Computed values

compound  case  theory  remark  activation barrier (from the adsorbed state) [eV]  transition-state energy (relative to the separated reactants) [eV]  reverse barrier (from an intermediate) [eV]  overall barrier (largest rise from any state to a later one, desorption included) [eV]
bare α-quartz SiO2(0001) closed by siloxane bridges  etch step (*O)3SiF + HF(g) + NH3(g) → (*O)2SiF2 + *OH + NH3(g) (HF breaking the Si-O back bond, with NH3 as the proton's relay; once the site has reacted with 1 HF), 1.44 nm² surface cell  rev-vdW-DF2//r2SCAN+rVV10  r2SCAN+rVV10 missed its lab check on barriers  0.22  -0.76  0.11  0.72